{"formula": "near-interfacial H_i defect in an a-Al2O3/a-InGaZn4O7 stack", "case": "depth of 1.5 Å in amorphous Al2O3 from interface 2, 1 O neighbor(s) in charge state +1, 2 Al neighbor(s) in charge state -1", "xc": "HISS", "remark": "one site in one model; shallow levels aren't counted; its depth differs with its charge", "only stable charge state within the gap of amorphous InGaZn4O7 [e]": 1}
{"formula": "interstitial H near the interface of amorphous HfO2 on amorphous InGaZn4O7", "case": "4.7 Å into the amorphous HfO2 from interface 1, bonded to 1 O at charge +1, bonded to 3 Hf at charge -1", "xc": "HISS", "remark": "one site in one model; shallow levels aren't counted", "only stable charge state within the gap of amorphous InGaZn4O7 [e]": 1}